Task: estimate the PET-OMat-S (machine-learned potential) result for MnNi4 (I4/mmm, #139).
Answer: formation energy -0.01 eV/atom